PBEsol on HSE06 geometries gives the Na(Ga) defect in alpha-GaN (charge -1, spin 1/2, about Cs symmetry, nucleus: Ga with 4 N at 1.87 to 1.98 Å, 3.96 Å from the atom with the most spin, mean of 2 alike) a ⁶⁹Ga quadrupole coupling constant of -19.0 MHz and a spin-up minus spin-down electron count in the atom's Voronoi cell of 0.000 electrons. HSE06 predicts that the Zn(Ga) defect in beta-Ga2O3 (space group C2/m) (charge +1, spin 1, on the Ga site with 4 O at a mean 1.84 Å, about Cs symmetry, nucleus: Ga with 6 O at 1.92 to 2.06 Å, 2.04 Å from the atom with the most spin, mean of 2 alike) (remark: the sign means little, as η is near 1) has a ⁶⁹Ga quadrupole coupling constant of 11.6 MHz and a ηQ of 0.96. r²SCAN on HSE06 geometries gives the Hg(Ga) defect in InGaZnO4 (space group P2/m) (Ga and Zn ordered in rows, charge 0, spin 1/2, about Cs symmetry, nucleus: Ga with 5 O at 1.90 to 2.02 Å, 1.93 Å from the atom with the most spin) a ⁶⁹Ga quadrupole coupling constant of 15.9 MHz and a spin-up minus spin-down electron count in the atom's Voronoi cell of -0.004 electrons.